Task: estimate the r²SCAN result for LaAuGe (P6_3mc, no. 186) (+0.8% strain applied along the [0001] axis) (remark: doubtful).
Answer: average DOS within approximately ±0.2 eV of the Fermi level 0.220 states/eV per atom